DFT results

With r2SCAN+rVV10, we obtain for ScLi3Br6 in C2 an effective mass of conduction electrons along a direction inclined 6° to the reciprocal lattice vector a* of 3.4 m_e, a me* (6° from [001]) of 4.7 m_e and an electron effective mass me* along the b direction of 4.7 m_e.